Calculated properties

We ran DFT-r2SCAN on an added Ga atom in tantalum carbide (Ta₂C) [P3̄m1] (occupying a C site after displacing its C atom) and found that its partial charge on gallium from Bader analysis is -0.83 e, its atomic magnetic moment of gallium is 0 μ_B, its Ω_rel is 14.9 Å³, its shortest gallium-tantalum distance is 2.37 Å and its shortest gallium-carbon distance is 2.49 Å. When S on O's site next to interstitial Li in beta-Ga2O3 [C2/m] (charge +1, on the O site with 3 Ga at 1.84 to 1.94 Å) is calculated with DFT-r2SCAN, the Bader atomic charge at a single Ga site (distance to defect centre: 2.7 Å) is 1.78 e, the Bader atomic charge at a single O site (distance to defect centre: 2.9 Å) is -1.33 e, the Bader atomic charge at a single O site (distance to defect centre: 3.0 Å) is -1.28 e, the Bader atomic charge at a single Ga site (distance to defect centre: 3.1 Å) is 2.00 e, the Bader atomic charge at a single Ga site (distance to defect centre: 3.3 Å) is 1.97 e and the Bader atomic charge at a single O site (distance to defect centre: 3.4 Å) is -1.33 e.